DFT results

MgYZn [P-62m], r²SCAN geometry
functional: PBEsol + Boltzmann transport with a constant mean free path
remark: the same calculation in r2SCAN missed its lab check; so anisotropic that a polycrystal's value can lie far from the mean
single-band carrier concentration at 295 K from the absolute value of the mean R<sub>H</sub>: 1.07 ×10²² cm⁻³
Hall mobility at 295 K normalized to a 1 nm mean free path: 3.39 cm2/V·s